Calculated properties

DFT (LDA) run on tetragonal Sr2TcO4 [No. 139], (001) surface, d_slab = 19.2 Å finished: density of states within about 0.2 eV of the Fermi level = 0.331 states/eV per atom
HISS run on tetragonal SrAg2Zn2 [No. 129], (100) surface, d_slab = 4.5 Å (remark: doubtful) finished: density of states within about 0.2 eV of the Fermi level = 0.387 states/eV per atom
DFT (r2SCAN) run on trigonal Ru4RhNi [No. 156] finished: density of states within about 0.2 eV of the Fermi level = 0.986 states/eV per atom
HSE12s run on Ti4In2C [I41/amd], (001) surface, 6.4 Å film finished: density of states within about 0.2 eV of the Fermi level = 0.565 states/eV per atom
DFT (LDA) run on tetragonal SrPdNiSb2 [No. 129], (100) surface, d_slab = 4.5 Å finished: density of states within about 0.2 eV of the Fermi level = 0.708 states/eV per atom
DFT (r2SCAN) run on tetragonal La5PSe4 [No. 139], (100) surface, d_slab = 8.5 Å finished: density of states within about 0.2 eV of the Fermi level = 0.595 states/eV per atom
DFT-PBEsol run on Ca2Au6Sb, slab cut parallel to the (10-10) plane, ~11 Å thick, indexed on the ordered crystal's axes, outermost Au replaced by Cu finished: density of states within about 0.2 eV of the Fermi level = 0.377 states/eV per atom
BEEF-vdW run on TiFe2In [P4/mmm], (110) surface, 4.2 Å film (remark: doubtful) finished: density of states within about 0.2 eV of the Fermi level = 0.881 states/eV per atom, spin polarisation near the Fermi level = -22.51 %, largest spin moment on one atom = 1.905 μB